Formula  Symmetry  System  Method  Remark  Result
monoclinic sodium nickel oxide  P21/c, monoclinic  (010) slab, slab thickness = 6.0 Å  r2SCAN+rVV10  -  total magnetic moment per atom 0.2 μB/atom
tetragonal Pt3Al  P4/mbm, tetragonal  Na substitutional on Al, on 1 of 8 sublattice sites  r²SCAN  -  a-axis lattice constant 5.516 angstrom; c 7.778 angstrom; doped-site bond distance d_avg, averaged over the 10 nearest neighbours 2.805 angstrom; volume change per atom 0.322 %
monoclinic Sn2SiGe2  C2/m, monoclinic  -  r2SCAN+rVV10  -  density of electronic states g(E) within roughly 0.2 eV on either side of the Fermi level 0.474 states/eV per atom
orthorhombic tantala  Cmmm, orthorhombic  Ir substitutional on Ta, on 1 of 8 sublattice sites  r²SCAN  doubtful: differences from other cells or methods may come from unequal k-meshes, smearings or other settings  maximum local spin moment 0.824 μ_B
cubic Hf12IrPt3  Fm-3, cubic  -  r²SCAN  -  volume 19 Å³/atom
SrGe2  R-3m  Sn substituting for Ge (site 1 of 2), 1 in 16  TPSS  doubtful: it includes the strain energy of another functional's geometry  energy of substitution 0.0 eV
Cd2Zn5S7  Cm  -  r2SCAN50  -  calculated largest energy gap near the Fermi level 5.494 eV; calculated ε(lowest unoccupied) − ε(highest occupied) 5.494 eV
tetragonal YFeIrSi2  I-4m2, tetragonal  Al substitutional on Fe, on 1 of 5 sublattice sites  SCAN+rVV10  -  density of electronic states g(E) within roughly 0.4 eV on either side of the Fermi level 0.431 states/eV per atom